First-principles data

| formula | space group | system | method | result |
|---|---|---|---|---|
| NaBO₂ | R-3c, rhombohedral | temperature: 300 | Boltzmann equation in PET-MAD, on a structure that the potential relaxed and DFT didn't | mean phonon thermal conductivity κph at 300 K from the Peierls-Boltzmann equation with a learned interatomic potential 1.15 W/m·K; κph at 300 K along the most thermally conductive direction, from the BTE using a machine learning potential (MLP) 1.22 W/m·K; smallest principal value of the MLIP-based BTE lattice thermal conductivity tensor at 300 K 1.00 W/m·K; MLIP-based Boltzmann-transport lattice thermal conductivity anisotropy (highest/lowest direction) at 300 K 1.22; MLIP-BTE average κ_lat at 300 K with no isotope scattering 1.18 W/m·K; MLIP-BTE average phonon linewidth normalized by frequency at 300 K 7.50 % |
| Sc2HfS5 | C2/m | - | r2SCAN+rVV10 | cell volume per atom 22.0 Å3/atom |